Relaxed structures from a DFT study of these cases:
- a (110) superlattice of perovskite SrTiO3 and BaTiO3; 1 and 3 cation planes in turn, stress-free
- perovskite BaTiO3; stress-free

They can include metastable forms, forms that only their symmetry keeps from distorting, and reference structures, such as a clean host or a free molecule. Many lattices were held, and may come from another functional. Learned potentials proposed many of the starting structures, and made any amorphous part.

A crystal, started in the perovskite structure (Ba3SrTi4O12), relaxed in LDA with the lattice free:
{"group": "Pm", "cell": {"a": 3.922, "b": 5.551, "c": 11.103, "beta": 90.06}, "sites": [["Ba", "1a", 0.9938, 0, 0.5032], ["Ba", "1b", 0.9932, 0.5, 0.2522], ["Ba", "1b", 0.9938, 0.5, 0.754], ["O", "1a", 0.003, 0, 0.2434], ["O", "1a", 0.0033, 0, 0.7537], ["O", "1b", 0.0024, 0.5, 0.4991], ["O", "1b", 0.0036, 0.5, 0.9995], ["O", "2c", 0.5, 0.248, 0.3723], ["O", "2c", 0.5003, 0.2517, 0.6244], ["O", "2c", 0.5022, 0.247, 0.1206], ["O", "2c", 0.5026, 0.2462, 0.8764], ["Sr", "1a", 0.9882, 0, 0.0054], ["Ti", "1a", 0.4867, 0, 0.2539], ["Ti", "1a", 0.4869, 0, 0.7602], ["Ti", "1b", 0.4852, 0.5, 0.0064], ["Ti", "1b", 0.4883, 0.5, 0.507]]}
